Computed values

We ran DFT-r2SCAN on monoclinic LiBa<sub>3</sub>IrO<sub>6</sub> [C2/c] and found that its mean phonon frequency (Li) is 257 cm-1, its mean phonon frequency (Ba) is 110 cm-1, its mean phonon frequency (Ir) is 187 cm-1 and its mean phonon frequency (O) is 366 cm-1.
We ran DFT-r2SCAN on monoclinic strontium sulfite [P2<sub>1</sub>/m] and found that its rms displacement at 298 K (O, a) is 0.101 Å, its rms displacement at 298 K (O, b) is 0.105 Å and its rms displacement at 298 K (O, c) is 0.115 Å.
We ran DFT-r2SCAN on orthorhombic CaAg<sub>2</sub> [Imma] and found that its compliances at 0 K (S11) is 23.4 1/TPa, its compliances at 0 K (S22) is 17.4 1/TPa, its compliances at 0 K (S33) is 25.6 1/TPa, its compliances at 0 K (S12) is -2.05 1/TPa, its compliances at 0 K (S13) is -16.1 1/TPa and its compliances at 0 K (S23) is -5.55 1/TPa.
We ran DFT-r2SCAN on BaSrMgP2 [Cmc21] and found that its refractive indices for light polarised (along a) is 2.743, its refractive indices for light polarised (along b) is 2.661 and its refractive indices for light polarised (along c) is 2.737.
We ran r2SCAN+rVV10 on Sr(HSeO3)2 [P-1] and found that its energy of formation is -1.48 eV/atom.
We ran DFT-r2SCAN on tetragonal MgZrN<sub>2</sub> [I4<sub>1</sub>/amd] (calculated at 600 K) and found that its cubic forces at classical thermal displacements percent of harmonic is 15, its four phonon percent of heat carrying phonons scattering is 16 and its tunnelling percent of conductivity is 11.
When monoclinic LaBiS<sub>3</sub> [P2<sub>1</sub>/m] is calculated with r2SCAN+SOC (remark: The undoped crystal's own electrons and holes change the coefficient by 10 μV/K or more up to 10¹⁸ per cm³ at 900 K, and the second set's often at heavier doping and lower temperature too. Those values hang on the gap, and on giving electrons and holes the same relaxation time. r2SCAN usually makes a gap too narrow. HSE06 gives these bands a gap of 1.32 eV), the undoped carriers of each sign (600 K) is 5.7e+15 per cm³ and the undoped carriers of each sign (900 K) is 3e+17 per cm³.
We ran DFT-r2SCAN on HoD3-type samarium trihydride (remark: has imaginary modes; without LO-TO splitting) and found that its top optical phonon is 1333 cm-1.
We ran r2SCAN+U on trigonal CaMnSbO<sub>6</sub> [P-31c] (calculated at 300 K) and found that its cubic forces at classical thermal displacements percent of harmonic is 19, its four phonon percent of heat carrying phonons scattering is 4 and its tunnelling percent of conductivity is 5.
We ran DFT-r2SCAN on tetragonal La<sub>2</sub>MgO<sub>4</sub> [I4/mmm] and found that its strongest infrared line is 102 cm-1, its strongest infrared line's intensity is 1731 km/mol, its total infrared intensity is 6039 km/mol and its highest polar longitudinal frequency is 743 cm-1.
We ran r2SCAN+rVV10 on triclinic RbGeTaS<sub>5</sub> [P-1] and found that its energy of formation is -1.01 eV/atom.
When CsGaBr4 [Pnma] is calculated with r2SCAN and r2SCAN+rVV10 (remark: has imaginary modes), the electronic permittivity is 2.92, the refractive index is 1.71, the birefringence is 0.008, the reflectance below the gap is 0.069, the electronic polarisability is 20.5 Å³ per formula unit and the highest polar longitudinal frequency is 301 cm-1.